{"compound": "HfO₂(110) (polar orthorhombic hafnia type) covered by Cr(110)", "method": "r2SCAN+rVV10 with HSE06 band edges", "n-type Schottky barrier [eV]": 1.86}
{"compound": "Pnma LaFeO3(100) on F-43m GaAs(110)", "method": "r2SCAN+rVV10", "W_sep [J/m²]": 1.39, "shortest interatomic distance across the interface [Å]": 1.95, "interface dipole [eV]": -1.40}
{"compound": "Al(110) on NbRh₃(110), lattice match 3", "method": "r2SCAN+rVV10", "W_sep [J/m²]": 5.89, "shortest interatomic distance across the interface [Å]": 2.50, "interfacial contact potential [eV]": -0.358}
{"compound": "hexagonal MoTe₂(0001) with a NbIr(100) overlayer", "method": "r2SCAN+rVV10 with HSE06 band edges", "remark": "this method failed a lab check: a barrier's change between two metals on one substrate", "n-type Schottky barrier [eV]": 0.333, "p-type Schottky barrier [eV]": 0.876}
{"compound": "PtTe2 on PdSe2", "method": "HSE06 with r2SCAN's spin-orbit shift", "calculated Eg(PdSe₂) [eV]": 2.25, "calculated Eg(PtTe₂) [eV]": 0.646}
{"compound": "Ti3GeO8", "space_group": "C222", "method": "r²SCAN", "bulk modulus B [GPa]": 200}
{"compound": "SrGeO₃(111̄)/MoO₃(100) heterojunction", "method": "r2SCAN+rVV10 with HSE06 band edges", "VBM of SrGeO₃ relative to MoO₃ [eV]": 1.44, "CBM of SrGeO₃ relative to MoO₃ [eV]": 3.51}
{"compound": "PdGa(110) on TbZn(110)", "method": "r2SCAN+rVV10", "W_sep [J/m²]": 3.16, "shortest interatomic distance across the interface [Å]": 2.54, "interfacial contact potential [eV]": 0.863}